Calculated properties

WC run on tetragonal Li2TlI3 (space group P-4m2) finished: elastic modulus C44 = 3.93 GPa, polycrystalline Poisson's ratio ν (Hill average) = 0.363, polycrystalline longitudinal sound velocity = 2.229 km s⁻¹, transverse acoustic velocity vT in polycrystalline form = 1.034 km s⁻¹, Debye temperature from elastic wave velocities = 107.2 K